Computed values

According to DFT (PBEsol), a neutral vacancy on the As sublattice in Ga$_2$PAs (P3m1, no. 156) (36 atoms per supercell) has a theoretical max. energy gap near E$_F$ of 0.222 eV and a theoretical energy of the lowest unoccupied state relative to the highest occupied state of 0.000 eV. When undoped GaP0.5As0.5 (alloy, F-43m) is measured, the band gap is 2.05 eV.
At the DFT (PBE) level, MgCdZn$_2$O$_4$(010) (Amm2, no. 38) (thickness t = 12.0 Å) shows a mean NN distance of 1.960 angstrom, a separation of the film's two opposite outermost atomic planes of 10.86 angstrom and a shortest nearest-neighbor distance of 1.896 angstrom.
According to DFT (LDA), Li$_2$AgPd (Fm$\bar{3}$m, no. 225) has an average DOS within approximately ±0.2 eV of the Fermi level of 0.226 states/eV per atom and an average Fermi velocity of 9.286 10⁵ m/s.
According to WC, Co(001) (Fm$\bar{3}$m, no. 225) (thickness t = 5.2 Å) has an average DOS within approximately ±0.2 eV of the Fermi level of 1.487 states/eV per atom, an electron spin polarization in an energy window around E$_F$ of -78.83 % and a largest atomic spin magnetic moment of 1.878 μB.
According to PBE+D3(BJ), a sheet of MoSeTe (P2$_1$/m, no. 11) (5-layer stack) has an average DOS within approximately ±0.2 eV of the Fermi level of 0.354 states/eV per atom.
According to DFT (PBEsol), the (110) surface of rutile ZnF2 (P42/mnm) (6.8 Å film) (remark: doubtful: it includes the strain energy of another functional's geometry) has a surface formation energy of 0.41 J/m².
According to PBE0, Zr substituting for Th in ThPdSn (F-43m) (1 in 8) has a theoretical max. energy gap near E$_F$ of 1.208 eV and a theoretical energy of the lowest unoccupied state relative to the highest occupied state of 1.208 eV.
At the WC level, SrCaTiMnO$_6$ (Pmmm, no. 47) (remark: doubtful: it includes the strain energy of another functional's geometry) shows an excess enthalpy over a mechanical mixture of P4/mmm Sr$_2$TiMnO$_6$ and P4/mmm Ca$_2$TiMnO$_6$ of 1.692 meV/atom.
At the DFT (PBE) level, CsRbPdBiAs (Amm2, no. 38) shows an average distance between Rb and its 2 nearest neighbours of 3.508 angstrom.
According to MACE-MPA-0 (machine-learned potential), PdNiBi2 (P-3m1) has a Voigt–Reuss–Hill shear modulus of 30.21 GPa, a Hill-averaged Young's modulus of 80.48 GPa, an elastic stiffness constant C$_{11}$ of 116.8 GPa, an elastic stiffness constant C$_{12}$ of 69.12 GPa, an elastic stiffness constant C$_{13}$ of 58.12 GPa and an elastic stiffness constant C$_{33}$ of 114.9 GPa.
At the DFT (PBE) level, a neutral vacancy on the Sn sublattice (site 3 of 3) in SnSi$_3$ (R3, no. 146) (24-atom host supercell, Si-rich regime) shows a formation energy of 2.89 eV.
According to GW (G₀W₀@PBE), CsSrCl$_3$ (Cm, no. 8) has a theoretical electronic band gap of 7.61 eV.
At the GLLB-SC level, V(Sn)^× in a sheet of BaSnF4 (barium tetrafluorostannate) (24 atoms per supercell) (remark: doubtful) shows a theoretical max. energy gap near E$_F$ of 3.023 eV.
At the hybrid DFT (HSE06) level, the (10-10) surface of PbSn2SSe2 (P-3m1) (14.5 Å film) shows an ionization energy of 4.61 eV.
According to HSEsol, Hg$_2$SSe(11$\bar{2}$0) (P3m1, no. 156) (thickness t = 6.5 Å) has a theoretical electronic band gap of 1.89 eV.
According to PET-OMat-S (machine-learned potential), BaHfCCl (R3m) (remark: without LO-TO splitting) has a highest Γ-point phonon frequency of 501 cm-1.